DFT results

Compound  Symmetry  System  Functional  Remark  Result
first transition structure for scission of the Si-O bond of Si(OSiH3)F2-OSiH3, a molecular model of SiO2, by the F⁻ ion in water  -  no further explicit waters, etchant at 1 mol/L, associative path; at this point: Si-F forms  ωB97M-V/SMD//B3LYP-D4  -  WBI(Si–O_leaving) 0.76; IAO partial charge of the central Si 2.06 e; leaving-oxygen IAO charge -1.01 e; Si-F Wiberg bond order (forming bond) 0.09
gas-phase conversion of Al(C2H5)(NH2)2 to Al(NH2)3 via protonolysis by NH3 with release of C2H6  -  -  ωB97X-D3(BJ)  -  ΔS_rxn at 298 K and 1 bar -5.5 J/(mol K); change in zero-point energy on reaction 1.2 kJ mol⁻¹
Aurivillius-phase SrBi2Ta2O9  Cmc21  B on O's site, on the 8b site with 1 Ta neighbours at a mean 1.89 Å  r2SCAN with HSE06 band edges  a charge may not be stable; a lower state may be missing  maximum stable charge state 5 e; lowest stable net charge -3 e
MgO  Fm-3m  point defect Pd_Mg, neutral, 2 unpaired electrons, 1e20 defects/cm³  PBEsol (partly with r2SCAN force constants) + T-matrix and Boltzmann transport  the same calculation in r2SCAN missed its lab check; leaves out scattering by the defect's spin or reorientation  average phonon-defect scattering rate at 2 THz due to force-constant changes only 0.15 ns⁻¹; average phonon-defect scattering rate at 3 THz due to force-constant changes only 0.75 ns⁻¹; average phonon-defect scattering rate at 4 THz due to force-constant changes only 2.3 ns⁻¹; average phonon-defect scattering rate at 6 THz due to force-constant changes only 11 ns⁻¹; average phonon-defect scattering rate at 8 THz due to force-constant changes only 39 ns⁻¹; average phonon-defect scattering rate at 12 THz due to force-constant changes only 96 ns⁻¹
elementary step CH3N(CH3)CH(O)CHN(CH3)CH3* + * → CH3N(CH2)CHCH(O)N(CH3)CH3* + H* on Co(0001)  -  -  harmonic transition-state theory on optB88-vdW//rev-vdW-DF2  the same calculation in rev-vdW-DF2 missed its lab check on barriers  base-10 logarithm of the forward reaction rate constant in s⁻¹ at 200 °C 5.1; base-10 logarithm of the forward reaction rate constant in s⁻¹ at 300 °C 6.4; base-10 logarithm of the forward reaction rate constant in s⁻¹ at 400 °C 7.4; log10 of the site-normalized backward rate constant in s⁻¹ at unit coverages, 300 °C 4.6
vitreous CaMgSi2O6  -  reaction Si-O + NH3 → Si-NH2 + H-O of one molecule with one Si-O bond, at one 1.68 Å bond picked as typical, with the attacked Si bonded to 4 O, and the leaving O to 2 Si and 1 Ca at angles of 89° and 124° to the bond  r2SCAN on r2SCAN+rVV10 geometries  barely checked against measurements; a learned potential made the glass; other bonds change too; probably about 0.2 eV too low, to judge by coupled cluster on molecules; the search is unsure in glasses with a metal; the highest of 2 saddles; includes the molecule's move from another atom, where it may react more easily  energy barrier relative to the most stable pre-reaction complex at the bond 0.57 eV
GaInZnO4  R3m  point defect B_Ga, ordered model, neutral, 1e20 defects/cm³  HSE06 (partly with r2SCAN force constants) + T-matrix and Boltzmann transport  the same calculation in r2SCAN missed its lab check; the real, disordered material conducts heat much less well  average inverse phonon lifetime due to defects at 1.5 THz 2.1 ns⁻¹
fluorite CaF2  -  Co_i diffusion, path: the lowest for long-range travel, charge +1  HSE06  the supercell may bias an open shell's anisotropy; not checked against measurements  rate of change of the diffusion barrier with equibiaxial tensile strain in the (001) plane, lowest value over orientations -129 meV/%; strain derivative of the migration barrier for biaxial strain in the (001) plane (tensile positive), maximum over orientations -95 meV/%; (∂E_m/∂ε)_min over orientations, uniaxial stress along [110], tension positive -117 meV/%; largest (most positive) strain coefficient of the migration energy among orientations, under uniaxial tension along [110] 68 meV/%
Re on Zr's site in amorphous ZrB2  -  mean over sites  r²SCAN  not checked against measurements; a learned potential made the glass  substitution energy relative to bulk Re and bulk Zr 1.73 eV
bilayer of GaSe-type In2SSe (S-In-In-Se from the bottom) on InSe in AbbA BaaB stacking  -  sites lettered from the bottom, anions in capitals, strained to a common lattice  optB86b-vdW  not checked against measurements; sensitive to the choice of valence shells  interlayer distance between facing atomic planes 3.022 angstrom
vitreous Ga2O3  -  one N2 molecule, at one cell's lowest site, centred 2.36 Å from the nearest atom of the undisturbed glass, closest contact N to O 2.37 Å, at rest  r2SCAN+rVV10  a learned potential made the glass  molecular Bader charge -0.10 e; bond length of the molecule 1.113 angstrom; maximum displacement d_max of any glass atom 0.43 angstrom; glass strain energy 0.34 eV
amorphous In-Ga mixed oxide with a molar In-to-Ga ratio of 1:2  -  Ga atom (bonded to 5 O; to 4 O without the defect; 3.68 Å from the defect) at interstitial H (charge -1; as H on metal; nearest metals Ga at 1.8 Å, In at 2.1 Å, In at 2.4 Å, In at 3.3 Å and Ga at 3.5 Å)  r²SCAN  such values missed their lab check; a learned potential made the glass; usually not the lowest form at this charge; includes a lasting rearrangement of the glass  ⁷¹Ga quadrupole coupling constant (C_Q) 22.5 MHz; asymmetry parameter of the nuclear quadrupole interaction 0.23
dissociation step *Mo(PF3)6 → *Mo(PF3)5 + *PF3 on N/Mo(110) with 4.6 N atoms per nm² already on the surface  -  1.75 nm² cell  RPBE//rev-vdW-DF2  this method puts whole depositions too far uphill; the layer rearranges into a higher form than its reference, and a lower one may exist; an adsorbed state may be short-lived; the search may have missed a lower arrangement of the layer  reaction energy relative to isolated adsorbed species, without coadsorbate interactions 0.30 eV
NbAs  I41md  freestanding 1.73 nm (100) film, 10 atomic layers, 300 K, current along [001]  PBEsol + non-self-consistent spin-orbit coupling on rescaled r2SCAN geometries  not checked against measurements; functionals differ widely on its moments; very sensitive to the Fermi level  ballistic-limit G/W 2.34 G₀/nm; ballistic conductance per unit cross-sectional area 0.105 ×10¹⁵ S/m²; ratio of ballistic conductance per cross-sectional area to that of the bulk 5.25; conductivity normalised by its bulk value at the same constant τ 3.75
α-cristobalite SiO2(101) with 4.9 Q3 silanols (single Si-OH) per nm²  -  reaction O-Fe(C5H5)* + H2O → O-Fe(OH)* + CpH (co-reactant's ligand exchange; following O-H* + FeCp2 → O-Fe(C5H5)* + CpH; the grafted Fe is bonded to one O and one OH of the surface), 1.63 nm² cell  rev-vdW-DF2//r2SCAN+rVV10  not checked against measurements  binding energy before reaction (negative if bound) -0.76 eV; reaction energy from separated reactants to separated products 0.49 eV; reaction energy for the lowest-energy site found, between separated reactants and separated products 0.26 eV; reaction energy ΔE, separated reactants → adsorbed products (before desorption) -0.50 eV; energy required to desorb the gaseous product 0.98 eV
amorphous SiOₓ with x = 1.75 (modelled as Si40O70)  -  one HF molecule  r2SCAN+rVV10  not checked against measurements; the glass is a bond-switching model  energy of solution at the energetically preferred site (w.r.t. the free gas, negative means bound, median of 5 model cells) -0.57 eV; solution energy E_sol including ZPE at the lowest-energy site (vs. the free gas, negative = bound, median of 5 cells) -0.49 eV
cubic Y2O3  Ia-3  Hf on Y's site next to a vacancy of O, charge 0, spin 1/2, on the Y site with 6 O at a mean 2.28 Å, about C1 symmetry, nucleus: O with 4 Y at 2.23 to 2.26 Å, 2.24 Å from the atom with the most spin  HSE06  -  PAW-sphere p spin population of the atom 0.009 electrons
ZrSSe (S-Zr-Se from the bottom) on GaSe bilayer in AbbA CaB stacking  -  sites lettered from the bottom, anions in capitals, strained to a common lattice  HSE06-D3(BJ) on r2SCAN+rVV10 geometries  not checked against measurements; sensitive to the layer spacing, which this method didn't relax  total-energy difference E_tot − E_tot(AbbA BcA) 16.49 meV per unit cell
OH-covered monoclinic HfO2(-111) (2.3 terminal OH nm⁻², 2.3 bridging OH nm⁻²)  -  band of the C-C stretch of CH3 bonded to C (mixed with the rock of CH3 bonded to C; skeletal bend at S bonded to C and two Hf; the higher in wavenumber of 2 such; one mode per cell) at the reacting site after the step OH* + EtSH → SEt* + H2O, 1.3 nm² cell  rev-vdW-DF2  such values missed their lab check in r2SCAN+rVV10; the product may have lower forms  harmonic wavenumber 1036 cm⁻¹
Ta3N5  Cmcm  point defect Mn_Ta, on the 8f site with 6 N neighbours at a mean 2.09 Å  HSE06  a lower state may be missing; this method missed its lab check on levels  luminescence band width at 300 K for capture of a hole by the defect with charge -2 0.52 eV
the reaction SiH3Cl* → SiH2Cl* + H* on Si-terminated Mo3Si(110) precovered with 17.0 O per nm²  -  1.35 nm² cell  harmonic transition-state theory on r2SCAN+rVV10//rev-vdW-DF2  the same calculation in rev-vdW-DF2 missed its lab check on clean surfaces' barriers; the layer has a lower arrangement that the search missed; the surface itself rearranges; counts from the reactant's rearranged layer; the top may be too high, as its layer is in a higher form than the reactant's; the search may have missed a lower arrangement of the layer; may include a further rebuilding of the surface; only an estimate, as no saddle converged  log10 of the reactive uptake coefficient at 300 °C, excluding site blocking by the layer -41.9
acetic acid adsorbed on bare tetragonal SrTiO3(001), TiO2-ended  -  coverage 0.83 per nm², intact  r2SCAN+rVV10  the real surface's reconstruction is left out; at best metastable, as a reacted form is lower in r2SCAN+rVV10  E_def,surf 1.33 eV; adsorbate contribution to the deformation energy 2.33 eV; adsorbate-slab interaction energy, excluding deformation energies -4.97 eV; non-local van der Waals contribution to the adsorption energy -0.36 eV
adsorbed cyclo-CH2CH2CH2CH2CH2 on the (100) surface of iridium  -  -  optB88-vdW//rev-vdW-DF2  the same calculation in rev-vdW-DF2 missed its lab check  ΔE_ads (negative for stable adsorption) -0.75 eV; formation energy relative to CH4(g) and H2(g) 2.72 eV
the reaction SiBrCl2* → SiBrCl* + Cl* on Sc/Si-terminated ScSi(010) (axes c < a < b)  -  -  harmonic transition-state theory on RPBE//rev-vdW-DF2  the barrier may be too low, as DFT didn't follow the whole path  base-10 logarithm of the forward reaction rate constant in s⁻¹ at 200 °C 11.5; base-10 logarithm of the forward reaction rate constant in s⁻¹ at 300 °C 11.6; base-10 logarithm of the forward reaction rate constant in s⁻¹ at 400 °C 11.8; log10 of the site-normalized backward rate constant in s⁻¹ at unit coverages, 300 °C 1.4
bilayer of boron phosphide on MoSSe (S-Mo-Se from the bottom) in AbA Bc stacking  -  sites lettered from the bottom, anions in capitals, strained to a common lattice  rev-vdW-DF2 with spin-orbit coupling  not checked against measurements  VBM relative to the vacuum level above (at 0.97 of the way from Γ to K) -5.300 eV; layer-resolved VBM weight (layer 1, numbered bottom to top) 90 %; layer-resolved VBM weight (layer 2, numbered bottom to top) 10 %; conduction band minimum at K relative to the top vacuum level -4.459 eV; contribution of layer 1 from the bottom to the conduction band minimum 12 %; contribution of layer 2 from the bottom to the conduction band minimum 88 %
CoSi  P213  B20 structure, in tension along [110], other stresses relaxed  r²SCAN  -  effective elastic modulus of the slowest sound wave at tensile strain ε = 12.5% 22.5 GPa
V_N near the Al2O3/GaN(0001) interface  -  6.2 Å into the GaN from interface 2, the N face, (000-1), of GaN against Al2O3  HSE06  one site in one model; shallow levels aren't counted  equilibrium charge state with E_F = E_VBM of GaN 3 e; stable charge q at the GaN conduction-band edge Fermi level position -1 e
w-AlN  -  Y_Al–B_Al center, charge 0, Cs symmetry  RPBE at r2SCAN's lattice  -  length of the shortest B–N bond at the defect center 1.480 angstrom
the gas-phase oxidative addition Co(CH2CHCH2)(CO)2 + CH4 → CoH(CH2CHCH2)(CH3)(CO)2  -  -  ωB97M-V//ωB97X-D3(BJ)  this method missed its lab check on activation energies  ΔH‡(298 K) relative to separated reactants on the singlet surface 120.2 kJ mol⁻¹
GaAs  F-43m  O_As at the (110) APB, after sliding sideways from the ideal structure, charge +1, relative to its site in the bulk  r2SCAN (VASP)  not checked against measurements; the reference site may not be converged; the charge may not stay on the guest  site energy ΔE with a coordination shell of 1 As and 3 Ga, 1.1 Å from the central plane of the planar defect -0.053 eV; site energy ΔE for 4-fold Ga coordination, 3.0 Å from the central plane of the planar defect -0.237 eV; site energy ΔE for 4-fold Ga coordination, 5.0 Å from the central plane of the planar defect 0.002 eV; site energy ΔE for 4-fold Ga coordination, 7.0 Å from the central plane of the planar defect -0.094 eV
LaCl3(10-10)  -  reaction La* + 3 Cl* + 2 Htfac(g) → La vacancy + LaCl(tfac)2(g) + 2 HCl(g) (tfac = trifluoroacetylacetonate) at a top La atom (originally bonded to 8 Cl), 1.96 nm² cell  HSE06-D3(BJ)//r2SCAN+rVV10  r2SCAN+rVV10 missed its lab check on which materials etch  net reaction energy per atom removed 4.24 eV
hexagonal La2O3  P-3m1  Hf on La's site next to Zr on La's site, charge +2, on the O site with 4 La at 2.37 to 2.45 Å, atom: Hf with 6 O at 2.11 to 2.16 Å, part of the defect  HSE06 ΔSCF on r2SCAN geometries  such values missed their lab check, which had only other elements; the frozen core may make Hf's shifts 10 to 20% too large  Hf 4f XPS chemical shift vs. Hf on the La site (q = +1) 0.12 eV